Calculated properties

crystal & space group & case & functional & remark & electron affinity (EA) [eV] \\
\hline
(11-20) La2 O6 V1 Zn1 surface & R-3 & 8.4 Å film & r²SCAN & - & 3.46 \\
(11-20) ordered Ga0.75Al0.25P0.25As0.75 surface & P3m1 & 9.9 Å film & LDA & - & 4.17 \\
Mg2 Pb1 S3 & - & (11-20)-oriented film, about 8 Å thick (on the ordered crystal's own axes), with Sn for the outermost Pb & r²SCAN & - & 3.36 \\
(100) Al1 As2 B2 P1 surface & Imm2 & 3.5 Å film & HSE12s & - & 3.85 \\
(110) Ni1 O4 Ta1 surface & I4_1md & 9.3 Å film & N12-SX & - & 6.36 \\
ErH3O3 & P63/m & (0001) surface, 3.5 Å film & r²SCAN & not the ground state & 1.89 \\
Mg2Zn3S4Se & I-4m2 & (100) surface, 3.9 Å film & optPBE-vdW & - & 3.62 \\
Pd1 Pt3 Se8 & R-3m & 2D form, 2 layers & rev-vdW-DF2 & - & 4.96 \\
K2PdNiH6 & P-3m1 & (11-20) surface, 5.6 Å film & r²SCAN & - & 1.68 \\
rhombohedral CrCl3 & R-3 & sheet, 1 layer & r2SCAN+rVV10 & - & 4.89 \\
(010) lithium orthotantalate surface & C2/m & 6.1 Å film & HISS+SOC & - & 1.66 \\
(100) Cl2 Cs2 F4 Pt1 surface & I4/mmm & 3.5 Å film & MGGAC & - & 3.90 \\
Ca1 Cl6 Mn1 & - & neutral Cl vacancy in a sheet, 32-atom cell & GGA-PBEsol & - & 6.02 \\
(100) ordered In0.5Ga0.5S0.5Se0.5 surface & Pmn2_1 & 5.8 Å film & LDA & - & 5.13 \\
(11-20) Li1 P1 Sr1 surface & P-6m2 & 8.5 Å film & r2SCAN+D4+SOC & - & 2.20 \\
(010) Cu1 Hg1 I1 S1 surface & Pna2_1 & 8.3 Å film & GGA-PBEsol & - & 4.21 \\
Hg1 Po1 Se2 & C2/m & 2D form, 1 layer & LDA & - & 4.20 \\
(010) ordered Mg0.25Zn0.75Se0.25Te0.75 surface & Cm & 4.3 Å film & LDA & - & 3.17 \\
(100) S4 Sn1 Zr1 surface & P2_1 & 6.2 Å film & r²SCAN & - & 5.08 \\
(100) Ag2 K1 O4 V1 surface & I-42m & 11.6 Å film & r2SCAN+D3(BJ)-ATM & - & 4.10 \\
(001) Al2 Ge1 Mg1 O6 surface & C2/c & 10.0 Å film & HISS & - & 3.47 \\
(110) Ag1 Cl6 Rb2 Rh1 surface & Fm-3m & 10.5 Å film & vdW-DF & - & 5.55 \\
(100) Bi2 Co2 Sc1 Ta1 surface & Pmn2_1 & 6.4 Å film & r²SCAN & - & 4.04 \\
Cr1 Cu2 S4 & I-42m & 2D form, 3 layers & r2SCAN+rVV10 & - & 5.19 \\